Compound  Symmetry  Theory  Remark  Energy of mixing from PbF2 and SnF2 in the Fm-3m structure [meV/atom]
SnPb3F8  Pm-3m  WC  doubtful: it includes the strain energy of another functional's geometry  0.414